First-principles data

r2SCAN predicts that orthorhombic O2TaTi3 (space group Cmcm) has a shear modulus of 75 GPa and a Young's modulus of 199 GPa.
r2SCAN gives tetragonal AgLaPd6 (space group P4/mmm) a volume of 17 Å³/atom.